crystal	system	method	m_Hirshfeld of the Ti solute [Bohr magnetons]
Ti_Co at the Σ11 (113)[1-10] symmetric tilt grain boundary in CaF2-type CoSi2	lowest-energy site, one solute atom per 0.94 nm²	DFT-r2SCAN	0.00